Calculated properties

According to rev-vdW-DF2//r2SCAN+rVV10, the reaction Mo(CO)6 → MoC6O6(NH2)* (in which the surface's Si-N bond parts, with what it took from the surface in brackets) at a full inhibitor layer of trichloro(propyl)silane (bound by Si(nPr)Cl3 + H* → SiC3H7Cl2* + HCl; 2.6 per nm²), less one molecule per cell, on a-Si3N4 slab terminated by NH2 (4.3 nm⁻²) and NH (4.3 nm⁻²) (supercell area of 1.16 nm²) (remark: not checked against measurements; from a constrained structure, not a true saddle; its edge-sharing tetrahedra may be unusually reactive; one patch of a glass that a learned potential made; the slab has a lower form) has a transition-state energy (relative to the separated reactants) of 1.66 eV, an activation barrier (from the adsorbed state) of 2.11 eV and a shift of the transition-state energy by the inhibitor (inhibited less uninhibited surface, each at its best site) of 0.63 eV.

At the r2SCAN+rVV10 level, the reaction B-N + H2O → B-OH + H-N of one molecule with one B-N bond in amorphous SiBCN containing 8 atomic percent hydrogen (modeled as Si28B24N54C8H10) (one bond picked for low ETS, r = 1.46 Å, attacked B coordination: 2 N + 1 C, leaving N coordination: 1 B + 2 Si at 109°/114° to the bond) (remark: barely checked against measurements; the glass is a bond-switching model; this glass's gap and easiest reactions may be those of defects; probably about 0.2 eV too low, to judge by coupled cluster on molecules; the attacked bond doesn't fully break) shows a transition-state energy (relative to the free gas and the empty glass) of 0.08 eV and an activation barrier (from the molecule's lowest state beside the bond) of 0.86 eV.

According to rev-vdW-DF2//r2SCAN+rVV10, the reaction Ru(EtCp)2 → C14H17Ru* + H* (by C-H scission; Ru(EtCp)2 = bis(ethylcyclopentadienyl)ruthenium) at a full inhibitor layer of (dimethylamino)trimethylsilane (bound by SiMe3(NMe2) → SiC5H14N* + ½ H2; 2.0 per nm²), less one molecule per cell, on clean Mo(110) (supercell area of 1.54 nm²) (remark: not checked against measurements; an unconfirmed saddle) has a transition-state energy (relative to the separated reactants) of -2.20 eV, an activation barrier (from the adsorbed state) of 0.27 eV and a shift of the transition-state energy by the inhibitor (inhibited less uninhibited surface, each at its best site) of 0.49 eV.

According to r2SCAN on r2SCAN+rVV10 geometries, the reaction Hf-O + H2O → Hf-OH + H-O of one molecule with one Hf-O bond in vitreous Hf2Si2O5N2 (for one typical Hf–O bond of length 2.36 Å, Hf bound to 6 O and 1 N, departing O bound to 3 Hf, Hf–O–Hf angles of 91° and 124° to this bond) (remark: barely checked against measurements; a learned potential made the glass; other bonds change too; probably about 0.2 eV too low, to judge by coupled cluster on molecules; the search is unsure in glasses with a metal) has a transition-state energy (relative to the free gas and the empty glass) of 1.17 eV and an activation barrier (from the molecule's lowest state beside the bond) of 1.24 eV.

At the r2SCAN+rVV10 level, the reaction MoO2Cl2 → MoO2Cl* + Cl* at a full inhibitor layer of hexanethiol (bound by HexSH → C6H13S* + ½ H2; 5.6 per nm²) on bare TiN(100) (1.78 nm² cell) (remark: not checked against measurements; from a constrained structure, not a true saddle; the inhibitors move aside, over an unknown barrier; the top may be a constrained point on the way into the layer) shows a transition-state energy (relative to the separated reactants) of 1.73 eV and a shift of the transition-state energy by the inhibitor (inhibited less uninhibited surface, each at its best site) of 5.68 eV.

According to rev-vdW-DF2//r2SCAN+rVV10, the reaction Mo(NtBu)2(NMe2)2 → Mo(NtBu)(NMe2)2* + NtBu* (Mo(NtBu)2(NMe2)2 = bis(tert-butylimido)bis(dimethylamido)molybdenum) at a full inhibitor layer of aniline (bound by aniline → C6H6N* + ½ H2; 2.0 per nm²) on clean W(110) (supercell area of 1.48 nm²) (remark: not checked against measurements; an unconfirmed saddle) has a transition-state energy (relative to the separated reactants) of 1.65 eV, an activation barrier (from the adsorbed state) of 2.60 eV and a shift of the transition-state energy by the inhibitor (inhibited less uninhibited surface, each at its best site) of 6.10 eV.

At the r2SCAN+rVV10 level, the reaction O-H* + Ru(EtCp)2 → O-Ru(EtCp)* + EtCpH (Ru(EtCp)2 = bis(ethylcyclopentadienyl)ruthenium) at a full inhibitor layer of ethanol (bound by EtOH + OH* → C2H5O* + H2O; 5.4 per nm²) on amorphous Al2O3 surface bearing 7.2 OH groups per nm² (supercell area of 1.11 nm²) (remark: not checked against measurements; a higher saddle may lie on the way; from a constrained structure, not a true saddle; one patch of a glass that a learned potential made; the slab has a lower form) shows a transition-state energy (relative to the separated reactants) of 3.68 eV, an activation barrier (from the adsorbed state) of 4.45 eV and a shift of the transition-state energy by the inhibitor (inhibited less uninhibited surface, each at its best site) of 2.82 eV.

At the rev-vdW-DF2//r2SCAN+rVV10 level, the reaction [C5H7O2]* + Hf(NMe2)4 → NMe2* + [C5H7O2]Hf(NMe2)3* (Hf(NMe2)4 = tetrakis(dimethylamido)hafnium) at a full inhibitor layer of acetylacetone (enol) (bound by Hacac → C5H7O2* + ½ H2; 2.7 per nm²), less one molecule per cell, on bare Cu(111) (1.48 nm² cell) (remark: not checked against measurements; from a constrained structure, not a true saddle) shows a transition-state energy (relative to the separated reactants) of -1.04 eV and an activation barrier (from the adsorbed state) of -0.25 eV.

According to HSE06-D3(BJ)//r2SCAN+rVV10, the reaction O-[C4H12NSi]* + HfCp(OMe)3 → O-Hf(C5H5)(OMe)2* + [C4H12NSi]OMe (HfCp(OMe)3 = (cyclopentadienyl)trimethoxohafnium) at a full inhibitor layer of bis(dimethylamino)dimethylsilane (bound by SiMe2(NMe2)2 + H* → SiC4H12N* + C2H7N; 1.7 per nm²), less one molecule per cell, on amorphous HfO2 surface bearing 6.7 OH groups per nm² (supercell area of 1.19 nm²) (remark: not checked against measurements; one patch of a glass that a learned potential made) has a transition-state energy (relative to the separated reactants) of 0.03 eV, an activation barrier (from the adsorbed state) of 2.04 eV, a reaction energy (from the separated reactants to the adsorbed products) of -0.27 eV and a reaction energy (from the separated reactants to the separated products) of 0.73 eV.

According to r2SCAN+rVV10, the reaction MoO2Cl2 → MoOCl2* + O* at a full inhibitor layer of ethanol (bound by EtOH → C2H5O* + H*; 5.1 per nm²) on bare C54-TiSi2(001) (1.57 nm² cell) (remark: not checked against measurements; from a constrained structure, not a true saddle; the inhibitors move aside, over an unknown barrier; the slab has a lower form; the top may be a constrained point on the way into the layer) has a transition-state energy (relative to the separated reactants) of -0.29 eV and a shift of the transition-state energy by the inhibitor (inhibited less uninhibited surface, each at its best site) of 5.04 eV.

At the r2SCAN+rVV10 level, the reaction Ge-S + H2O → Ge-OH + H-S of one molecule with one Ge-S bond in vitreous GeS2 (min. found across such bonds) (remark: barely checked against measurements; a learned potential made the glass; probably about 0.2 eV too low, to judge by coupled cluster on molecules; the attacked bond doesn't fully break) shows a transition-state energy (relative to the free gas and the empty glass) of -0.29 eV.

According to rev-vdW-DF2 on r2SCAN+rVV10 geometries, the reaction Si-Si + NH3 → Si-NH2 + H-Si of one molecule with one Si-Si bond in amorphous Si44O66 (SiOₓ, x = 1.5) (single site chosen for a low-energy TS: bond length 2.42 Å, Si under attack bound to 2 O and 2 Si, departing Si bound to 2 O and 2 Si with angles of 101°, 105° and 125° to that bond) (remark: barely checked against measurements; the glass is a bond-switching model; probably about 0.2 eV too low, to judge by coupled cluster on molecules; the search may have missed a lower form) has a transition-state energy (relative to the free gas and the empty glass) of 1.72 eV.

According to optB88-vdW//r2SCAN+rVV10, the reaction O-H* + Ru(EtCp)2 → O-Ru(EtCp)* + EtCpH (Ru(EtCp)2 = bis(ethylcyclopentadienyl)ruthenium) at a full inhibitor layer of trimethoxy(propyl)silane (bound by Si(nPr)(OMe)3 + H* → SiC5H13O2* + CH4O; 2.0 per nm²), less one molecule per cell, on amorphous TiO2 surface bearing 4.1 OH groups per nm² (supercell area of 1.46 nm²) (remark: not checked against measurements; one patch of a glass that a learned potential made) has a transition-state energy (relative to the separated reactants) of 0.40 eV, an activation barrier (from the adsorbed state) of 1.60 eV, a shift of the transition-state energy by the inhibitor (inhibited less uninhibited surface, each at its best site) of 0.37 eV, a reaction energy (from the separated reactants to the adsorbed products) of -0.61 eV and a reaction energy (from the separated reactants to the separated products) of 1.38 eV.

According to rev-vdW-DF2 on r2SCAN+rVV10 geometries, the reaction Si-OH + H2 → Si-H + H2O of one molecule with one Si-OH bond in amorphous SiO2 containing one OH for every six silicon atoms (simulated as Si36O75H6) (local environment of one typical 1.61 Å bond: 4 O around the attacked Si, 1 H and 1 Si on the leaving O, whose remaining bond makes 127° with that bond) (remark: barely checked against measurements; the glass is a bond-switching model; probably about 0.2 eV too low, to judge by coupled cluster on molecules) has a transition-state energy (relative to the free gas and the empty glass) of 2.32 eV and an activation barrier (from the molecule's lowest state beside the bond) of 2.45 eV.

According to rev-vdW-DF2//r2SCAN+rVV10, the reaction Ru(tmm)(CO)3 → Ru(tmm)(CO)2* + CO (Ru(tmm)(CO)3 = tricarbonyl(trimethylenemethane)ruthenium) at a full inhibitor layer of (dimethylamino)trimethylsilane (bound by SiMe3(NMe2) + H* → SiC3H9* + C2H7N; 3.9 per nm²) on amorphous Ta2O5 surface bearing 4.7 OH groups per nm² (supercell area of 1.27 nm²) (remark: not checked against measurements; from a constrained structure, not a true saddle; one patch of a glass that a learned potential made; the slab has a lower form) has a transition-state energy (relative to the separated reactants) of 5.77 eV, an activation barrier (from the adsorbed state) of 6.25 eV and a shift of the transition-state energy by the inhibitor (inhibited less uninhibited surface, each at its best site) of 4.88 eV.

According to r2SCAN+rVV10, the reaction Si-CH3 + HF → Si-F + CH4 of one molecule with one Si-CH3 bond in Si36N22C28H54 model of a-SiCN:H at 39 at% H (min. found across such bonds) (remark: barely checked against measurements; the glass is a bond-switching model; probably about 0.2 eV too low, to judge by coupled cluster on molecules) has a transition-state energy (relative to the free gas and the empty glass) of 1.01 eV.